DFT results

gaseous IrI(CO), name: carbonyliodoiridium by CCSD(T)//ωB97X-D3(BJ) (remark: not checked against measurements; a ground state's spin is unsure) -> vertical ionization energy 8.84 eV, adiabatic ionization potential 8.54 eV, electron affinity (adiabatic) 3.45 eV
non-crystalline SiO2 with 4.1 surface OH groups per square nanometer, W(CO)6 adsorbed, at a gas pressure of 10 Pa, in a 1.45 nm² simulation cell by transition-state theory on ωB97M-V//r²SCAN+rVV10 (remark: not checked against measurements; one patch of a glass that a learned potential made; the slab has a lower form) -> log10 θ_mol,eq (fractional, non-reactive) at 250 °C -7.0
gas-phase dissociation SiH(NHtBu) → Si(NHtBu) + H by B2GP-PLYP-D3(BJ)//ωB97X-D3(BJ) (remark: not checked against measurements) -> bond dissociation energy D_0 3.12 eV
O vacancy near the interface of the (001) face of monoclinic HfO2 on amorphous SiO2, 2.2 Å into the amorphous SiO2 from interface 1, total charge 0, reaction: Si-Si + H2O → Si-OH + H-Si by RPBE (remark: one path at one site in one model; a route with other bond changes is lower; an end point may not be fully relaxed; may include a change elsewhere in the stack; not checked against measurements) -> saddle-point energy relative to the neutral site and H2O at infinite separation 1.86 eV